Calculated properties

DFT (r2SCAN) gives a Ga atom (bonded to 4 O; 3.75 Å from the defect) at an O vacancy (charge +2; the missing O was bonded to 3 In; nearest metals In at 2.2 Å, In at 2.3 Å, In at 2.4 Å, Zn at 2.8 Å and Ga at 3.4 Å) in melt-quenched amorphous InGaZnO4 (quench rate 3 K/ps) (remark: not checked against measurements; a learned potential made the glass; includes a lasting rearrangement of the glass; without the cell's charged background, about 0.2 eV higher per unit of positive charge; with the core hole its sign may differ) a ΔE_B(Ga 1s, initial state) with respect to the pristine-film Ga average of 0.21 eV and a Ga 1s binding energy shift without final-state effects, relative to the same atom in the absence of the defect of 0.39 eV.
DFT (r2SCAN) predicts that a Ga atom (with a share of the trapped electrons; neighbours O at 1.85, 1.92 and 1.97 Å; nearest metal Ga at 2.41 Å; 2.47 Å from the defect) at interstitial H (charge -1; as a hydroxyl; nearest metals Ga at 2.4 Å, Ga at 2.5 Å, Ga at 2.5 Å, Ga at 2.6 Å and Ga at 2.9 Å) in amorphous Ga2O3 (remark: not checked against measurements; a learned potential made the glass; metals trap two of the electrons, and in HSE06 such forms are almost never as stable as charge +1; without the cell's charged background, about 0.2 eV higher per unit of positive charge; with the core hole its sign may differ) has a ΔE_B(Ga 1s, initial state) with respect to the pristine-film Ga average of 0.10 eV and a Ga 1s binding energy shift without final-state effects, relative to the same atom in the absence of the defect of 0.18 eV.
DFT (r2SCAN) predicts that a Ga atom (bonded to 5 O; to 4 O without the defect; 3.86 Å from the defect) at an O vacancy holding one H (charge +1; as H on metal; the missing O was bonded to 3 Ga; nearest metals Ga at 1.7 Å, Ga at 2.7 Å, Zn at 3.2 Å, Ga at 3.3 Å and Zn at 3.5 Å) in amorphous In-Ga-Zn oxide (In:Ga:Zn = 1:2:1) (remark: not checked against measurements; a learned potential made the glass; without the cell's charged background, about 0.2 eV higher per unit of positive charge; with the core hole its sign may differ) has a ΔE_B(Ga 1s, initial state) with respect to the pristine-film Ga average of -0.49 eV and a Ga 1s binding energy shift without final-state effects, relative to the same atom in the absence of the defect of -0.21 eV.
DFT (r2SCAN) predicts that a Ga atom (neighbours O at 1.86, 1.89, 1.95 and 2.11 Å; H at 1.70 Å; nearest metal Zn at 2.87 Å; 1.7 Å from the defect) at an O vacancy holding one H (charge -1; as H on metal; the missing O was bonded to 3 Ga and 1 Zn; nearest metals Ga at 2.0 Å, Ga at 2.2 Å, Ga at 2.4 Å, Zn at 2.4 Å and Ga at 3.0 Å) in amorphous indium gallium zinc oxide with an atomic ratio of In:Ga:Zn = 1:3:2 (remark: not checked against measurements; a learned potential made the glass; it may ionize in a larger cell; metals trap two of the electrons, and in HSE06 such forms are almost never as stable as charge +1; includes a lasting rearrangement of the glass; without the cell's charged background, about 0.2 eV higher per unit of positive charge; with the core hole its sign may differ) has a ΔE_B(Ga 1s, initial state) with respect to the pristine-film Ga average of 0.20 eV and a Ga 1s binding energy shift without final-state effects, relative to the same atom in the absence of the defect of 0.14 eV.